Calculations on Al2In4P3Sb2As (space group R3) with DFT (PBEsol) yield an energy of mixing from In4Al2P3As3 and In4Al2P3Sb3 in the R3 structure of 5.856 meV/atom.